DFT results

Crystal & Symmetry & System & Method & Remark & Result & experimental value \\
\hline
forsterite (dimagnesium silicate) & - & N$_{O}$, site 4c at 0.41 0.25 0.27 & HSE06 hybrid DFT & - & transition level above valence band (+1/0) 0.96 eV; transition level below conduction band (+1/0) 5.73 eV; transition level above valence band (0/-1) 2.76 eV; transition level below conduction band (0/-1) 3.94 eV & - \\
AsGePZn & Cc & Al$_{Zn}$ & HSE06 hybrid DFT & - & transition level above valence band (+1/0) 1.59 eV; transition level below conduction band (+1/0) 0.02 eV & - \\
chromium disulfide (CrS$_2$) & P$\bar{3}$m1 & - & r²SCAN+rVV10 & - & layer thickness between outermost nuclei 2.76 Å; layer strain when freed -1.8 %; layer spacing in the crystal 5.32 Å; shortest contact between layers 3.28 Å & - \\
BaMgO$_7$Te$_2$ & Ama2 & N$_{O}$, site 4b at 0.25 0.49 0.96 & DD-RSH-CAM & - & transition level above valence band (0/-1) 3.14 eV; transition level below conduction band (0/-1) 2.16 eV & - \\
scandium bismuth antimonide Sc$_2$BiSb & P6$_3$/mmc & (0001) face, terminated by a half layer of Bi over Sc & r²SCAN+rVV10 & - & tensile surface stress averaged over directions 0.4 N/m & - \\
Co(OH)2 & C2/m & (110) surface, ending in OH over Co, from the bulk band edges & HSE06 hybrid DFT & - & electron affinity 0.81 eV & - \\
Ga$_2$SSi & I$\bar{4}$2d & S$_{Ga}$, in the growth that favours it most & r²SCAN with HSE06 band edges & further charges may be stable & formation energy with Fermi level in mid gap 1.99 eV & - \\
trigonal Se & P3121 & (11-20) surface, ending in Se over 2 Se, from the bulk band edges & HSE06 hybrid DFT & - & ionization potential 5.60 eV & Se (P3121): ionisation energy 6 eV (photoemission threshold) \\
LaAlO3 & R-3c & S migration by the interstitial mechanism, rhombohedral, charge +2 & r2SCAN meta-GGA & - & migration barrier (along [1 2 -1]) 1.75 eV; upper bound on the migration barrier (in all three dimensions) 1.79 eV & - \\
La-Mg-Pd compound LaMg$_4$Pd & Pmma & (100) face, terminated by a half layer of Mg over Mg and LaMgPd & r2SCAN meta-GGA & - & work function 3.37 eV & - \\
Cu4HfTe4 & I-42m & (101) surface, ending in half a plane of Cu over Te & r²SCAN+rVV10 & - & mean surface energy 0.58 J/m²; mean tensile surface stress averaged over directions -0.3 N/m & - \\
O$_6$Si$_2$Zr & C2/c & Zr$_{i}$, in the growth that favours it most & r²SCAN with HSE06 band edges & - & formation energy with Fermi level at valence band top (charge +4) -11.71 eV; formation energy with Fermi level at valence band top (charge +3) -8.94 eV; formation energy with Fermi level at valence band top (charge +2) -5.07 eV; formation energy with Fermi level at valence band top (charge +1) -0.33 eV; formation energy with Fermi level at valence band top (charge 0) 5.15 eV; formation energy with Fermi level at valence band top (charge -1) 11.09 eV & - \\